Simulation summary

| Crystal | Space group | Theory | Net spin moment (with spin-orbit coupling) [μB per formula unit] |
|---|---|---|---|
| hexagonal Sc10Sn3Bi3 | P-62m, #189 | r²SCAN | 4.13 |